{"formula": "tetragonal Cd2TeSe", "sg": "P-4m2", "xc": "r²SCAN+rVV10", "formation energy [eV per atom]": -0.61}
{"formula": "RbLuO2", "sg": "R-3m", "xc": "DFT-r2SCAN", "formation energy [eV per atom]": -2.95}
{"formula": "Cu2CdSnTe3S", "sg": "Cm", "xc": "r²SCAN+rVV10", "formation energy [eV per atom]": -0.30}
{"formula": "V2O3", "sg": "C2/c", "lab value": "V2O3 (R-3c): formation enthalpy -1213 kJ/mol (298 K)", "xc": "r²SCAN+U", "formation energy [eV per atom]": -2.52}
{"formula": "Na3SbO4", "sg": "P2/c", "lab value": "Na3SbO4 (phase not stated): formation enthalpy -346.4 kcal/mol", "xc": "r²SCANh", "formation energy [eV per atom]": -1.82}
{"formula": "triclinic Na2H4Te2O7", "sg": "P-1", "xc": "r²SCAN+rVV10", "formation energy [eV per atom]": -1.35}
{"formula": "monoclinic Li2V4O11 (lithium vanadium oxide)", "sg": "C2/m", "xc": "r²SCAN+D4", "formation energy [eV per atom]": -2.51}
{"formula": "marcasite ruthenium diphosphide", "xc": "DFT-r2SCAN", "formation energy [eV per atom]": -0.69}
{"formula": "rhombohedral Mg8Mn3O11 (magnesium manganese oxide)", "sg": "R-3m", "xc": "r²SCAN+U", "formation energy [eV per atom]": -2.74}
{"formula": "rhombohedral Sc3Se4 (scandium selenide)", "sg": "R-3m", "xc": "DFT-r2SCAN", "formation energy [eV per atom]": -1.87}
{"formula": "orthorhombic CuNiS2 (copper nickel sulfide)", "sg": "Cmc2_1", "xc": "r²SCAN+rVV10", "formation energy [eV per atom]": -0.37}
{"formula": "NbPS", "sg": "Immm", "xc": "DFT-r2SCAN", "formation energy [eV per atom]": -0.96}